We ran DFT (PBE) on CdZn2S3 [R3] (+2% biaxial strain in the (0001) plane) and found that its energy relative to the unstrained cell is 5.765 meV/atom and its mean in-plane stress, positive in tension is 2.225 GPa.
When In2TaVO8 [Amm2, no. 38] (-1.2% uniaxial deformation along [010]) is calculated with DFT (PBEsol), the energy relative to the unstrained cell is 0.845 meV/atom and the uniaxial stress, positive in tension is -1.542 GPa.
We ran SevenNet-0 (machine-learned potential) on PdAu4Cu3Sn4 [C2/m, no. 12] (-2.4% uniaxial deformation along [001]) and found that its energy relative to the unstrained cell is 1.554 meV/atom and its uniaxial stress, positive in tension is -1.093 GPa.
When K3TeF [Pm-3m, no. 221] (+1.2% biaxial strain parallel to (001)) is calculated with PBE+D3 (remark: doubtful), the energy relative to the unstrained cell is 1.230 meV/atom and the mean in-plane stress, positive in tension is 0.550 GPa.
We ran DFT (PBE) on Sc2AlN3 [P-3m1] (+1.6% uniaxial strain along [0001]) and found that its energy relative to the unstrained cell is 3.414 meV/atom and its uniaxial stress, positive in tension is 7.002 GPa.
When Sr3TiMoO7 [I4mm] (+3% biaxial strain in the (100) plane, other dimensions held) is calculated with PET-OMat-S (machine-learned potential), the energy relative to the unstrained cell is 21.68 meV/atom and the mean in-plane stress, positive in tension is 7.759 GPa.
When Ag3Cu3Al2 [R-3m, no. 166] (-1.2% biaxial strain parallel to (0001)) is calculated with EAM (force field), the energy relative to the unstrained cell is 2.120 meV/atom and the mean in-plane stress, positive in tension is -1.877 GPa.
When fct FePt (-1.6% biaxial strain parallel to (001)) is calculated with SevenNet-0 (machine-learned potential), the energy relative to the unstrained cell is 6.088 meV/atom and the mean in-plane stress, positive in tension is -4.602 GPa.
We ran revPBE+D3(BJ) on Al6N3PAs2 [Cm, no. 8] (-4.5% uniaxial deformation along [001]) and found that its energy relative to the unstrained cell is 10.63 meV/atom and its uniaxial stress, positive in tension is -5.089 GPa.
When Ga5AlSb6 [Cm] (+3.6% shear strain between [010] and [100]) is calculated with PET-OMat-S+D3(BJ) (machine-learned potential), the energy relative to the unstrained cell is 2.767 meV/atom and the shear stress is 0.844 GPa.
We ran rigid-ion Morse (force field) on ordered Mg0.5Zn0.5GeO3 [R3, no. 146] (uniaxially strained by -2.4% along [11-20], zero transverse strain) and found that its energy relative to the unstrained cell is 6.953 meV/atom and its uniaxial stress, positive in tension is -9.708 GPa.
When cubic Na3SbSe4 (+2.4% biaxial strain parallel to (001)) is calculated with DFT (PBE), the energy relative to the unstrained cell is 2.592 meV/atom and the mean in-plane stress, positive in tension is 0.767 GPa.